Computed values

When PdCoSi4 (space group P4/mmm) is calculated with PBEsol, the volume is 14.0 Å³/atom.
We ran optB88-vdW on OZn (space group P4<sub>2</sub>/mmc) (remark: doubtful) and found that its density of states within about 0.2 eV of the Fermi level is 0.030 states/eV per atom.
We ran PBE on Mn<sub>2</sub>N<sub>2</sub>Ni<sub>3</sub>Pd<sub>3</sub> (space group P4mm) (+1.6% uniaxial strain along [001]) and found that its mean transverse strain is -0.970 %.
When Al<sub>5</sub>PtTi<sub>2</sub> (space group P2) is calculated with PW91, the density of states within about 0.2 eV of the Fermi level is 0.566 states/eV per atom.
When CuFeHf<sub>2</sub>O<sub>6</sub> (space group R3) is calculated with LDA+U, the largest spin moment on one atom is 4.315 μB.
When GeMoO<sub>5</sub> (space group Pmn2<sub>1</sub>) is calculated with PBEsol, the formation energy is -1.69 eV/atom.
When AgCo<sub>2</sub>CuNb<sub>2</sub> (space group Pmma) (+3% shear strain between [100] and [010]) is calculated with PET-OMat-S (machine-learned potential), the energy relative to the unstrained cell is 2.735 meV/atom and the shear stress is 2.018 GPa.
When La<sub>2</sub>NiO<sub>6</sub>Ti (space group Fm-3m) is calculated with LDA, the net magnetic moment is 0.20 μB/atom.
When O<sub>2</sub>Si (space group P6<sub>4</sub>22) (+1.5% uniaxial strain along [1-100]) is calculated with PBEsol, the energy relative to the unstrained cell is 1.165 meV/atom and the uniaxial stress, positive in tension is 1.905 GPa.
When hexagonal PbPt is calculated with PBE, the resistivity times mean free path, ρλ (along c) is 13.73 10⁻¹⁶ Ω m².
We ran PET-OMAD-S (machine-learned potential) on Li<sub>3</sub>Pb (space group Fm-3m) (on the lattice of Li3Ge) (remark: without LO-TO splitting) and found that its highest zone-center phonon frequency is 416 cm-1.
When AsIn<sub>2</sub>N (space group P-4m2) is calculated with SCAN, the density of states within about 0.2 eV of the Fermi level is 0.093 states/eV per atom.
We ran PBE on CrO<sub>3</sub>Ti (space group R32) (+3% biaxial strain in the (0001) plane) (remark: doubtful) and found that its density of states within about 0.2 eV of the Fermi level is 0.292 states/eV per atom and its spin polarisation near the Fermi level is -58.36 %.
When In2GaAs3 (space group Imm2) is calculated with vdW-DF2 (remark: doubtful: it includes the strain energy of another functional's geometry), the formation energy is -0.17 eV/atom.
When an atomically thin sheet of HfSe<sub>2</sub>Te<sub>2</sub>V is calculated with PBE, the net magnetic moment is 0.24 μB/atom.
We ran PBEsol on Ga<sub>3</sub>N<sub>2</sub>P (space group P3m1) and found that its lattice constant a is 3.386 Å, its lattice constant c is 16.86 Å, its density is 5.318 g/cm³, its mean distance to the nearest neighbour is 2.030 Å, its shortest distance from N to its first shell of neighbours is 1.947 Å and its longest distance from N to its first shell of neighbours is 2.036 Å.